formula & space group & system & functional & energy of cleavage [J m⁻²] \\
\hline
3R-MoS2 & R3m & sheet, 4 layers & PBE+D3(BJ) & 0.55 \\
H2CoO2 & No. 164 & sheet, 2-layer stack & rev-vdW-DF2 & 0.55 \\
Sn2SSe & Pmc21 & sheet, 2 layers & rev-vdW-DF2 & 0.49 \\
Ge2SSe & No. 11 & sheet, 3-layer stack & rev-vdW-DF2 & 0.51 \\
hexagonal GaS & - & sheet, 3-layer stack & PBE+D3(BJ) & 0.30 \\
BiSbBr6 & C2 & sheet, 2 layers & PET-MAD-S 1.6+D3(BJ) (machine-learned potential) & 0.20 \\
Ti2CO2 & No. 119 & sheet, 1-layer slab & PBE+D3(BJ) & 0.55 \\
VSnS4 & No. 12 & sheet, 2-layer stack & r2SCAN+rVV10 & 0.28 \\
YZrCl2 & No. 160 & sheet, 1-layer slab & PBE+D3(BJ) & 0.28 \\
Janus SnSSe & - & sheet, 2-layer stack & DFT-LDA & 0.19 \\
Ga2TeSe & No. 156 & sheet, 4-layer stack & PET-OMat-S+D3(BJ) (machine-learned potential) & 0.32 \\
Pt2Se3Te & No. 156 & sheet, 1-layer slab & PBE+D3(BJ) & 0.83 \\